First-principles data

HF-mediated aqueous Si-O bond scission in Si(OH)3-OSi(CH3)3, modelling a silylated oxide or a low-k film, 3 extra explicit H2O, [etchant] = 1 M, associative pathway by ωB97M-V/SMD//B3LYP-D4 (remark: this method missed its lab check) => Gibbs energy of the reactant complex relative to the separated reactants (25 °C) 19.7 kJ/mol, Gibbs energy of the first transition state relative to the separated reactants (Si-F forms and 2 H transfers, 25 °C) 62.7 kJ/mol, Gibbs energy of the first intermediate relative to the separated reactants (adduct, 25 °C) 53.4 kJ/mol, Gibbs energy of the second intermediate relative to the separated reactants (adduct, 25 °C) 34.7 kJ/mol, Gibbs energy of the third transition state relative to the separated reactants (Si-O breaks, 25 °C) 41.0 kJ/mol, Gibbs energy of the product complex relative to the separated reactants (25 °C) 14.8 kJ/mol
aqueous-phase scission of the Si-O linkage by H2F3⁻ in the Si(CH3)2(OH)-OSiH3 cluster representing an organosilicate low-κ dielectric, 3 extra explicit H2O, [etchant] = 1 M, associative pathway by r2SCAN-D4/SMD//B3LYP-D4 (remark: this method missed its lab check) => Gibbs energy of the reactant complex relative to the separated reactants (25 °C) 12.1 kJ/mol, Gibbs energy of the first transition state relative to the separated reactants (Si-F forms, 25 °C) 69.0 kJ/mol, Gibbs energy of the intermediate relative to the separated reactants (adduct, 25 °C) 58.4 kJ/mol, Gibbs energy of the second transition state relative to the separated reactants (Si-O breaks and H transfer, 25 °C) 62.7 kJ/mol, Gibbs energy of the product complex relative to the separated reactants (25 °C) 8.3 kJ/mol
HF- and H3O⁺-induced rupture of the Si-O linkage in the Si(C6H5)(OH)2-OSiH3 cluster (a model of a low-k film or a silane monolayer) in aqueous solution, 3 additional explicit water molecules, 1 M preassociated etchant, associative pathway by r2SCAN-D4/SMD//B3LYP-D4 (remark: this method missed its lab check) => Gibbs energy of the reactant complex relative to the separated reactants (25 °C) 14.1 kJ/mol, Gibbs energy of the first transition state relative to the separated reactants (Si-F forms and 2 H transfers, 25 °C) 50.2 kJ/mol, Gibbs energy of the first intermediate relative to the separated reactants (adduct, 25 °C) 25.2 kJ/mol, Gibbs energy of the second transition state relative to the separated reactants (H transfer, 25 °C) 40.0 kJ/mol, Gibbs energy of the second intermediate relative to the separated reactants (adduct, 25 °C) 38.8 kJ/mol, Gibbs energy of the third transition state relative to the separated reactants (H transfer, 25 °C) 40.1 kJ/mol
Si–O bond cleavage in Si(OH)3-OSi(OH)2F (a cluster model of SiO2) by HF in aqueous solution, 3 extra explicit H2O, [etchant] = 1 M, associative pathway by ωB97M-V/SMD//B3LYP-D4 (remark: this method missed its lab check) => Gibbs energy of the reactant complex relative to the separated reactants (25 °C) 12.3 kJ/mol, Gibbs energy of the first transition state relative to the separated reactants (Si-F forms and 2 H transfers, 25 °C) 46.6 kJ/mol, Gibbs energy of the first intermediate relative to the separated reactants (adduct, 25 °C) 30.5 kJ/mol, Gibbs energy of the second transition state relative to the separated reactants (H transfer, 25 °C) 34.0 kJ/mol, Gibbs energy of the second intermediate relative to the separated reactants (adduct, 25 °C) 33.0 kJ/mol, Gibbs energy of the third transition state relative to the separated reactants (Si-O breaks, 25 °C) 34.0 kJ/mol
cleavage of the Si-H bond of Si(GeH3)3-H (a cluster model of SiGe) by OH⁻ with N(CH3)4⁺ in aqueous solution, 3 additional explicit water molecules, 1 M preassociated etchant, associative pathway by ωB97M-V/SMD//B3LYP-D4 (remark: this method missed its lab check) => Gibbs energy of the reactant complex relative to the separated reactants (25 °C) 20.9 kJ/mol, Gibbs energy of the first transition state relative to the separated reactants (Si-O forms, 25 °C) 46.2 kJ/mol, Gibbs energy of the intermediate relative to the separated reactants (adduct, 25 °C) 21.3 kJ/mol, Gibbs energy of the second transition state relative to the separated reactants (Si-H breaks and H transfer, 25 °C) 81.4 kJ/mol, Gibbs energy of the product complex relative to the separated reactants (25 °C) -62.8 kJ/mol
Si-O cleavage by aqueous HF/H3PO4 in a Si(OSiH3)(OH)2-OH cluster representing SiO2, 3 additional explicit water molecules, 1 M preassociated etchant, associative pathway by PBE0-D3(BJ)/SMD//B3LYP-D4 (remark: this method missed its lab check) => Gibbs energy of the reactant complex relative to the separated reactants (25 °C) 14.9 kJ/mol, Gibbs energy of the first transition state relative to the separated reactants (Si-F forms and H transfer, 25 °C) 54.5 kJ/mol, Gibbs energy of the first intermediate relative to the separated reactants (adduct, 25 °C) 32.0 kJ/mol, Gibbs energy of the second transition state relative to the separated reactants (H transfer, 25 °C) 34.2 kJ/mol, Gibbs energy of the second intermediate relative to the separated reactants (adduct, 25 °C) 34.7 kJ/mol, Gibbs energy of the third transition state relative to the separated reactants (Si-O breaks, 25 °C) 46.0 kJ/mol
Ge-H bond oxidation by H2O2 with NH3 in aqueous solution, GeH2(GeH3)-H cluster model of germanium, extra explicit H2O: 3, etchant: 1 M and preassociated, oxidation: single-step by ωB97M-V/C-PCM//B3LYP-D4 (remark: this method missed its lab check) => Gibbs energy of the reactant complex relative to the separated reactants (25 °C) 41.1 kJ/mol, Gibbs energy of the product complex relative to the separated reactants (25 °C) -319.3 kJ/mol
the aqueous cleavage of the Ge-O bond of Ge(OH)3-OGe(OH)3 (a cluster model of GeO2) by H3PO4, 1 further explicit water, etchant at 1 mol/L, associative path by r2SCAN-D4/SMD//B3LYP-D4 (remark: this method missed its lab check) => Gibbs energy of the reactant complex relative to the separated reactants (25 °C) -16.8 kJ/mol, Gibbs energy of the first transition state relative to the separated reactants (Ge-O forms and H transfer, 25 °C) 4.7 kJ/mol, Gibbs energy of the first intermediate relative to the separated reactants (adduct, 25 °C) 3.0 kJ/mol, Gibbs energy of the second intermediate relative to the separated reactants (adduct, 25 °C) 2.3 kJ/mol, Gibbs energy of the third transition state relative to the separated reactants (2 H transfers, 25 °C) 19.8 kJ/mol, Gibbs energy of the third intermediate relative to the separated reactants (adduct, 25 °C) 16.1 kJ/mol
aqueous Si–H bond cleavage in Si(OH)3-H by H2O with the assistance of NH3, 3 extra explicit H2O, [etchant] = 1 M, associative pathway by DLPNO-CCSD(T)/CBS//B3LYP-D4 plus ωB97M-V/SMD solvation (remark: this method missed its lab check) => Gibbs energy of the reactant complex relative to the separated reactants (25 °C) 25.8 kJ/mol, Gibbs energy of the first transition state relative to the separated reactants (Si-O forms and H transfer, 25 °C) 61.7 kJ/mol, Gibbs energy of the first intermediate relative to the separated reactants (adduct, 25 °C) 50.5 kJ/mol, Gibbs energy of the second transition state relative to the separated reactants (Si-H breaks, 25 °C) 90.7 kJ/mol, Gibbs energy of the second intermediate relative to the separated reactants (with the bond broken and a new group on the center, 25 °C) 59.3 kJ/mol, Gibbs energy of the third transition state relative to the separated reactants (H transfer, 25 °C) 61.2 kJ/mol
Si-H scission in the SiGe cluster model SiH2(GeH3)-H by H2O, assisted by H3PO4, in water, 1 M etchant, +3 explicit H2O, direct reaction, no adduct formed by LC-ωPBE-D3(BJ)/SMD//B3LYP-D4 (remark: this method missed its lab check) => Gibbs energy of the reactant complex relative to the separated reactants (25 °C) 24.0 kJ/mol, Gibbs energy of the transition state relative to the separated reactants (Si-O forms, Si-H breaks and 4 H transfers, 25 °C) 132.8 kJ/mol, Gibbs energy of the product complex relative to the separated reactants (25 °C) -23.8 kJ/mol
aqueous In(NH2)2(NH3)-NHIn(NH2)2(NH3) + F⁻ reaction (In–N cleavage, InN cluster model), 3 additional explicit water molecules, 1 M etchant, pathway in which the metal first binds the incoming group by ωB97M-V/C-PCM//B3LYP-D4 (remark: this method missed its lab check; includes the metal's uptake of water; the metal may hold too few waters; forms with a further bridge, which can be much lower, were left out) => Gibbs energy of the reactant complex relative to the separated reactants (25 °C) -94.6 kJ/mol, Gibbs energy of the first transition state relative to the separated reactants (In-F forms, 25 °C) -47.5 kJ/mol, Gibbs energy of the intermediate relative to the separated reactants (with the bond whole and a new group other than water on the metal, 25 °C) -70.0 kJ/mol, Gibbs energy of the second transition state relative to the separated reactants (In-N breaks, 25 °C) -43.4 kJ/mol, Gibbs energy of the product complex relative to the separated reactants (25 °C) -65.3 kJ/mol
hydrolysis of the In–As bond in the InAs cluster model In(OH)2(H2O)-AsH2 by H2O in aqueous solution, 3 extra explicit H2O, pure water, hydrolysis reaction by ωB97M-V/SMD//B3LYP-D4 (remark: this method missed its lab check; includes the metal's uptake of water; the metal may hold too few waters) => Gibbs energy of the reactant complex relative to the separated reactants (25 °C) -7.4 kJ/mol, Gibbs energy of the second transition state relative to the separated reactants (In-As breaks, 25 °C) 44.0 kJ/mol, Gibbs energy of the product complex relative to the separated reactants (25 °C) 37.1 kJ/mol